Within r²SCAN+rVV10, the band of the rock of CH3 bonded to Si (mixed with the antisymmetric Si-C stretch of CH3 bonded to Si; the 3rd highest in wavenumber of 3 such; 3 modes per cell) at the reacting site after the step O-H* + SiMe3(NMe2) → O-SiMe3* + HNMe2 on dried amorphous SiO<sub>2</sub> slab with a free OH coverage of 1.4 per nm² and strained Si exposed at the surface (1.5 nm² cell) (remark: not checked against measurements; one small patch, and a learned potential made the glass; the product may have lower forms) is found to have an infrared intensity (per cell, field normal to the surface) of 2.0 km/mol. The band of the O-H stretch of OH bonded to Si (one mode per cell) at the reacting site after the step H2O(g) → OH* + H* (at the two atoms of one dimer (bare Si and bare Si)) on clean Si(001)-(2×1) surface (2.4 nm² cell) was studied in rev-vdW-DF2 (remark: not checked against measurements; the product may have lower forms), where its infrared intensity (per cell, field normal to the surface) equals 11 km/mol.